Formula, Symmetry, System, Method, Remark, Result
amorphous InGaZnO4 of low density (5.24 g/cm³), -, "O atom (bonded to 1 In, 2 Ga and 1 Zn; 3.12 Å from the defect) at an O vacancy holding one H (charge -1; as H on metal; the missing O was bonded to 1 In, 1 Ga and 1 Zn; nearest metals Zn at 1.6 Å, Ga at 2.1 Å, In at 2.7 Å, In at 3.6 Å and In at 3.7 Å)", HSE06 on r2SCAN geometries, "such values missed their lab check; a learned potential made the glass; metals trap two of the electrons, and in HSE06 such forms are almost never as stable as charge +1; includes a lasting rearrangement of the glass", oxygen-17 quadrupolar coupling C_Q 2.45 MHz
non-crystalline SiO₂ with 4.1 surface OH groups per square nanometer, -, "full inhibitor layer of CF3C2H4SH (bound by CF3C2H4SH + OH* → C3H4SF3* + H2O), 1.45 nm² supercell, coverage of 3.4 molecules/nm²", r2SCAN+rVV10, one patch of a glass that a learned potential made; the full layer is unfavourable at 200 °C and 100 Pa; the slab has a lower form; this layer may not form, absolute energy of the slab's highest occupied level (vs. vacuum) -6.66 eV; E_LUMO of the slab relative to E_vac -2.25 eV
baddeleyite (zirconia), -, "Cu atom occupying a Zr lattice site (Cu_Zr), charge -2, spin 1/2, about C1 symmetry, nucleus: O with 1 Cu at 2.10 Å and 3 Zr at 2.14 to 2.26 Å, 2.1 Å from the atom with the most spin", r2SCAN on HSE06 geometries, -, ¹⁷O quadrupole coupling constant -1.81 MHz; net spin within the atom's Voronoi cell 0.083 electrons
"near-interfacial V_O in an amorphous SiO₂/InGaZnO₄ bilayer, both layers amorphous", -, "mixed Ga/In coordination (1 Ga, 2 In), 1.3 Å inside a-InGaZnO₄ from interface 1, EF at the top of the a-InGaZnO₄ valence band, μ set by molecular O₂", HISS, one site in one model; not converged with the cell's size; a lower structure may be missing; not checked against measurements, ΔHf (q = +2) -2.66 eV
hexagonal wurtzite Al₀.₆₇Sc₀.₃₃N with a cation-site Ca fraction of 4.17% and an anion-site O fraction of 4.17%, -, "unstressed, disorder represented by a single Al₃₀Sc₁₆Ca₂N₄₆O₂ quasirandom cell", r2SCAN+rVV10, -, mean in-plane Born effective charge of Al (plane normal to c) 2.63 e; mean BEC of Al along c 2.73 e; mean in-plane Born effective charge of Sc (plane normal to c) 3.03 e; mean BEC of Sc along c 3.31 e; mean in-plane Born effective charge of Ca (plane normal to c) 2.27 e; mean BEC of Ca along c 2.32 e
bare TiN(100), -, "surface Ti atom (bonded to 5 N, and to N of the adsorbate; level with the adsorbate-free surface's top heavy atom; one of 3 alike) beside intact adsorbed HfCp(NMe2)3, coverage 0.86 per nm²", RPBE ΔSCF on r2SCAN+rVV10 geometries, "its lab check passed, but had no case like this", ΔBE(Ti 2p3/2) vs. the substrate peak 0.14 eV
gas-phase dissociation MoO2(Me-amd) → MoO(Me-amd) + O, -, "Me-amd: N,N'-dimethylacetamidinato", PBE0-D3(BJ)//ωB97X-D3(BJ), not checked against measurements, bond dissociation energy D_0 6.70 eV
the gas-phase reaction CH3I → CH2I + H, -, -, PBE0-D3(BJ), -, bond dissociation enthalpy (BDE) at 298 K 407.8 kJ mol⁻¹; reaction entropy at a temperature of 298 K and a pressure of 1 bar 127 J/(mol K)
Ni2Si, Pnma, Ni-Si divacancy, RPBE, not checked against measurements, binding energy for Si vacancy and Ni vacancy (positive means attraction) 0.07 eV
tetragonal niobium arsenide, I4₁md, "free-standing (001) nanofilm (thickness 1.77 nm), asymmetric slab of 12 atomic layers, Nb-terminated top surface", PBEsol on rescaled r2SCAN geometries, -, largest local magnetic moment on any atom 0.77 Bohr magnetons; algebraically smallest magnetic moment on any atom (largest moment defined as positive) -0.02 Bohr magnetons; summed site magnetic moments Σm_i per 12-atom cell 0.78 Bohr magnetons
CH₃C(C)C(CH₂)CH₂(a) → CH₃C(C)C(CH)CH₂(a) + H(a) on the Ru(101̄5) facet, -, -, rev-vdW-DF2, this method missed its lab check, activation energy (Ea) relative to the adsorbed reactant state 1.02 eV
gaseous W(NtBu)(NMe2), -, name: (tert-butylimido)(dimethylamido)tungsten, r2SCAN-D4//ωB97X-D3(BJ), "the doublet is spin-contaminated, so the true gap may differ much; a ground state's spin is unsure", ΔEel(quartet → doublet) 0.14 eV
gaseous BH2(NH2), -, name: aminoborane, r2SCAN-D4//ωB97X-D3(BJ), this method's mean absolute error is over its lab check's limit, IP_vert 11.26 eV
InAl7N8, Cm, "Au on Al's site, an ordered alloy, on the 4b site with 4 N neighbours at a mean 1.90 Å", r2SCAN with HSE06 band edges, a lower state may be missing, ZPL of the conduction-band-to-defect transition (initial charge state 0) 2.64 eV; reorganisation energy λ for electron capture by a centre of charge 0 0.51 eV; mean phonon energy ħω for electron capture at q = 0 73 meV; lower limit of the Huang-Rhys parameter for electron capture at q = 0 6.9; classical electron capture barrier ΔEb (initial charge 0) 2.26 eV; emission FWHM at 300 K for electron capture in charge state 0 0.48 eV
amorphous InGaZnO_x (In/Ga/Zn molar ratio 2/1/1), -, "O atom (bonded to 3 In and 1 Ga; 2.62 Å from the defect) at interstitial H (charge +1; as a hydroxyl; nearest metals Zn at 2.2 Å, Ga at 2.4 Å, Zn at 2.4 Å, In at 2.6 Å and In at 2.8 Å)", r2SCAN meta-GGA, "not checked against measurements; a learned potential made the glass; without the cell's charged background, about 0.2 eV higher per unit of positive charge; with the core hole its sign may differ", initial-state O 1s core-level binding energy shift relative to the O average in the defect-free film -0.16 eV; initial-state oxygen 1s core-electron binding energy minus that of the same atom without the defect 0.15 eV
gas-phase reaction BCl2(hmds) → BCl2 + hmds, -, hmds: bis(trimethylsilyl)amido, CCSD(T)//PBE0-D3(BJ), not checked against measurements, bond dissociation enthalpy (BDE) at 298 K 548.6 kJ mol⁻¹